Computed values

AgAl8Au4Pt3 (space group P1, No. 1) | r2SCAN (remark: doubtful: the cell and its end members may not have kept one structure) | enthalpy of mixing ΔH_mix from the P-1 end members AgAuAl2 and PtAuAl2 -8.756 meV/atom
Ag3Al8Au4Pt (space group P1, No. 1) | AM05 (remark: doubtful: it includes the strain energy of another functional's geometry) | enthalpy of mixing ΔH_mix from the P-1 end members AgAuAl2 and PtAuAl2 3.539 meV/atom